DFT results

r2SCAN+rVV10 run on In4Bi (space group Cmce) finished: reflectance (450 nm) = 78 %, reflectance (550 nm) = 78 %, reflectance (633 nm) = 81 %, reflectance (650 nm) = 81 %
DFT (r2SCAN) run on Y2Ni4GaSi3 (space group P-4m2) finished: reflectance (450 nm) = 41 %, reflectance (550 nm) = 48 %, reflectance (633 nm) = 50 %, reflectance (650 nm) = 51 %
r2SCAN+rVV10 run on Au₂TeSe (space group Cm) finished: reflectance (450 nm) = 49 %, reflectance (550 nm) = 50 %, reflectance (633 nm) = 51 %, reflectance (650 nm) = 51 %
DFT (r2SCAN) run on ZrY₂CaAs₄ (space group P2/m) finished: reflectance (450 nm) = 35 %, reflectance (550 nm) = 41 %, reflectance (633 nm) = 40 %, reflectance (650 nm) = 40 %